First-principles data

Crystal & Symmetry & Case & Theory & Remark & Result \\
\hline
HfZnGa2 & P4/mmm & on the lattice of TiZnGa2 & HSE & - & density of states N(E) averaged over approximately E_F ± 0.2 eV 0.199 states/eV per atom; average Fermi velocity 10.40 10⁵ m/s \\
orthorhombic Ta2VB4 & Immm & - & r²SCAN & - & density of states N(E) averaged over approximately E_F ± 0.2 eV 0.335 states/eV per atom \\
cubic HfCu4Au & F-43m & - & BLYP & - & density of states N(E) averaged over approximately E_F ± 0.2 eV 0.515 states/eV per atom \\
tetragonal BaCrNiAs2 & I-4m2 & - & GGA-PBEsol & - & density of states N(E) averaged over approximately E_F ± 0.2 eV 0.523 states/eV per atom; degree of spin polarisation around E_F 52.02 %; polycrystalline shear modulus in the Voigt-Reuss-Hill approximation 42.13 GPa; aggregate Young's modulus Y (VRH) 106.0 GPa; elastic constant C11 135.9 GPa; elastic constant C12 39.97 GPa \\
tetragonal NbRh2Pt & P4/mmm & - & PBEsol+SOC & - & density of states N(E) averaged over approximately E_F ± 0.2 eV 0.676 states/eV per atom; average Fermi velocity 3.625 10⁵ m/s \\
Ir6SiGe & I-42m & +2.25% uniaxial strain along [001] & r²SCAN & - & density of states N(E) averaged over approximately E_F ± 0.2 eV 0.539 states/eV per atom; strain energy 7.957 meV per atom; applied uniaxial stress (σ > 0 for tension) 8.040 GPa \\
LaYSeP & R3m & - & r²SCAN & - & density of states N(E) averaged over approximately E_F ± 0.2 eV 0.359 states/eV per atom; average Fermi velocity 6.412 10⁵ m/s; unscreened plasma energy averaged over polarisation directions 4.233 eV; ħω_p,ab 4.433 eV; Drude ħω_p (c-axis component) 3.802 eV; ρ × λ (directional average) 19.34 10⁻¹⁶ Ω m² \\
tetragonal W2IrRh & P4/mmm & - & GGA-PBEsol & - & density of states N(E) averaged over approximately E_F ± 0.2 eV 0.474 states/eV per atom; average Fermi velocity 6.848 10⁵ m/s; polycrystalline shear modulus in the Voigt-Reuss-Hill approximation 188.4 GPa; aggregate Young's modulus Y (VRH) 477.5 GPa; elastic constant C11 690.5 GPa; elastic constant C12 106.6 GPa \\
tetragonal Ba2SrRuO6 & I4/m & - & DFT-LDA & not the ground state & density of states N(E) averaged over approximately E_F ± 0.2 eV 0.602 states/eV per atom; degree of spin polarisation around E_F 71.41 %; largest on-site spin moment 1.116 Bohr magnetons \\
tetragonal RuNi4Al5 & P4/mmm & - & SOGGA & - & density of states N(E) averaged over approximately E_F ± 0.2 eV 0.455 states/eV per atom \\
tetragonal Ti2Ni & I4/mmm & - & HISS & - & density of states N(E) averaged over approximately E_F ± 0.2 eV 0.500 states/eV per atom; average Fermi velocity 5.284 10⁵ m/s \\
tetragonal Sc2CoAg & P4/mmm & - & MS-PBEl & - & density of states N(E) averaged over approximately E_F ± 0.2 eV 0.614 states/eV per atom; average Fermi velocity 4.754 10⁵ m/s; degree of spin polarisation around E_F 11.99 %; largest on-site spin moment 1.364 Bohr magnetons \\